Calculated properties

monoclinic hafnium oxide (P21/c), Zr_Hf-V_O associate, O sublattice position coordinated by 4 Hf atoms, mean separation 2.20 Å, total spin magnetization 0 μB (charge state 0), 1 μB (charge state -1) | HISS | generalised configuration coordinate offset ΔQ between the 0 and -1 charge states: 1.97 amu^½ Å | maximum atomic displacement between charge states 0 and -1: 0.12 Å
beta-silicon nitride (P63/m), Si_N, 3-coordinate N site, mean N–Si bond length 1.74 Å, spin-only moments 1 μB (charge 0) and 0 μB (charge -1), charge 0 in a higher-lying local minimum | HSE06 (remark: one charge is never the lowest (negative U)) | generalised configuration coordinate offset ΔQ between the 0 and -1 charge states: 3.63 amu^½ Å | maximum atomic displacement between charge states 0 and -1: 0.57 Å